tetragonal Ni4Al in I4/m, tetragonal by r2SCAN => volume per atom 10.9 Å^3/atom
BaCdBi2 in I4/mmm by r²SCAN+rVV10 => barium 5p occupation number per atom 6.0, E_F-referenced center of mass of the occupied Ba 5p partial DOS -13.76 eV, cadmium 4d occupation number per atom 10, E_F-referenced center of mass of the occupied Cd 4d partial DOS -9.28 eV, bismuth 6s occupation number per atom 1.9, E_F-referenced center of mass of the occupied Bi 6s partial DOS -10.60 eV
orthorhombic Y6Ru5Cu in Immm, orthorhombic by r2SCAN => mean Y Bader volume 14.7 Å³, mean Ru Bader volume 25.5 Å³, mean Cu Bader volume 21.1 Å³
cubic Laves phase TmIr2 by r2SCAN => σ_abs/V for a small spherical nanoparticle in water at λ = 400–700 nm 11 μm²/μm³, σ_abs/V for a small spherical nanoparticle in water at λ = 700–1350 nm 3.3 μm²/μm³
rhombohedral lithium hexafluorobismuthate (LiBiF6) in R-3, rhombohedral by r²SCAN shifted to the HSE06 gap => refractive index extrapolated to infinite wavelength 1.55, ε_∞ 2.41, index of refraction n for 589 nm light 1.57, birefringence in the long-wavelength limit 0.000, optical anisotropy Δn (589 nm) 0.000, V_d 38
tetragonal LiGa(SeO3)2 in I-42d, tetragonal by r2SCAN => electron mass m* in the basal (ab) plane 3.6 m₀, electron effective mass along [001] 3.4 m₀
AgPd4Te8 in F-43m by r²SCAN+rVV10 => σ_abs/V for a small spherical nanoparticle in water at λ = 400–700 nm 21 μm²/μm³, σ_abs/V for a small spherical nanoparticle in water at λ = 700–1350 nm 5.5 μm²/μm³
cubic HfNi4Rh in F-43m, cubic by r2SCAN => ε′(633 nm) -5.9, imaginary part of the dielectric constant at a wavelength of 633 nm 24
orthorhombic YbNiIn2 in Cmcm, orthorhombic by r2SCAN (remark: metallic, and in good metals electrons carry most of the heat) => B/G 2.16, longitudinal acoustic velocity 3.59 km/s, transverse speed of sound 1.92 km/s, average sound speed v_avg 2.15 km/s, T_D 233 K, κ_L,min 0.55 W m⁻¹ K⁻¹
monoclinic K5CmO5 in C2/m, monoclinic by r2SCAN => volume per atom 19.1 Å^3/atom
orthorhombic Co2Ni5Rh in Pbam, orthorhombic by r2SCAN => first-neighbor distance r(Co–Ni) 2.45 Å, d_NN(Ni–Ni) 2.46 Å, first-neighbor distance r(Co–Rh) 2.51 Å
Y2ScN3 in Immm by r2SCAN => r2SCAN band gap before spin-orbit correction 0.50 eV
orthorhombic Ho2Pt in Pnma, orthorhombic by r2SCAN => imaginary part of the interband dielectric function at 3 eV 7.9, imaginary part of the interband dielectric function at 5 eV 9.4
trigonal K3Be2PaO6 in P-3m1, trigonal by r2SCAN => splitting of the top two valence bands 0.41 eV
monoclinic Sr2Cu2Ga3 in C2/m, monoclinic by r2SCAN => Sr 4d partial density of states at the Fermi level per eV per Sr atom 0.45, Cu 3d partial density of states at the Fermi level per eV per Cu atom 0.11, Ga 4s partial density of states at the Fermi level per eV per Ga atom 0.042, Ga 4p partial density of states at the Fermi level per eV per Ga atom 0.37
trigonal PbCdZnF6 in P-31c, trigonal by r²SCAN + SOC => valence-band spin splitting 0.00 meV, linear-in-k valence-band spin-splitting parameter 0.00 eV Å, spin splitting Δ_CB 0.00 meV, linear spin-splitting coefficient of the conduction band 0.00 eV Å
orthorhombic Y3Zn8Ga3 in Immm, orthorhombic by r2SCAN => formation enthalpy -0.44 eV/atom
V6AlSb in Amm2 by r2SCAN => magnitude of e²qQ/h at the Sb site 31.1 MHz, highest Sb NQR frequency 9.31 MHz
tetragonal Ni8Pd in I4/mmm, tetragonal by r2SCAN => nickel 3d occupation number per atom 8.8, E_F-referenced center of mass of the occupied Ni 3d partial DOS -2.33 eV, palladium 4d occupation number per atom 9.3, E_F-referenced center of mass of the occupied Pd 4d partial DOS -3.79 eV
NaLiZn3O4 in Cm by r2SCAN => pressure derivative of the band gap 28.9 meV/GPa, theoretical volume deformation potential of the band gap a_V -2.73 eV, theoretical direct-gap volume deformation potential a_V -2.73 eV, incompressibility K 94.4 GPa
tetragonal MgNi4Zn8 in I4/mmm, tetragonal by r2SCAN => D(E_F) 0.38 per eV per atom
Ta2VMn in P4/mmm by r2SCAN => unscreened free-electron (Drude) plasma energy 4.89 eV, smallest principal Drude plasma energy ħω_p 4.49 eV, lowest plasmon energy 20.98 eV, solar absorptivity of the opaque material 40 %, daylight transmission at 10 nm thickness 19 %, width of the hyperbolic region 0.00 eV
hexagonal Cs2NaAu3(CN)6 in P63/mmc, hexagonal by r2SCAN => nitrogen 2p occupation number per atom 3.6, nitrogen 2p band centre (filled states only, valence band top at zero) -2.94 eV
hexagonal Zr3RhPdAuZn3 in P-6, hexagonal by r2SCAN => average imaginary part of the interband relative permittivity (800–2500 nm) 40
triclinic C15H13ClN2S in P-1, triclinic by r²SCAN+rVV10 => average Bader charge of C 0.12 e, average Bader charge of H 0.07 e, average Bader charge of N -1.30 e, average Bader charge of S 0.13 e, average Bader charge of Cl -0.27 e
AgGaGeTe4 in I-4 by r²SCAN+rVV10 => germanium 4s band centre (filled states only, valence band top at zero) -9.39 eV, germanium 4p occupation number per atom 2.5, tellurium 5s occupation number per atom 1.8, tellurium 5s band centre (filled states only, valence band top at zero) -11.07 eV, tellurium 5p occupation number per atom 4.3, tellurium 5p band centre (filled states only, valence band top at zero) -2.57 eV
triclinic CsTlSiSe3 in P-1, triclinic by r²SCAN+rVV10 => m_e* 1.00 m₀
Na2RhCuH6 in P-3m1 by r2SCAN => m_e* 0.51 m₀
orthorhombic Y6CuAu5 in Cmmm, orthorhombic by r2SCAN => first-neighbor distance r(Y–Au) 3.01 Å, first-neighbor distance r(Y–Cu) 3.07 Å
hexagonal TmCo4B in P6/mmm, hexagonal by r2SCAN => stiffness matrix element C11 268 GPa, stiffness matrix element C12 121 GPa, stiffness matrix element C13 116 GPa, stiffness matrix element C33 335 GPa, stiffness matrix element C44 77.3 GPa
monoclinic NaBi(IO3)4 in Cc, monoclinic by r²SCAN+rVV10 => first-neighbor distance r(I–O) 1.80 Å, first-neighbor distance r(Na–O) 2.31 Å, first-neighbor distance r(Bi–O) 2.32 Å
monoclinic SrInGe in C2/m, monoclinic by r2SCAN => ε′(633 nm) 15, imaginary part of the dielectric constant at a wavelength of 633 nm 27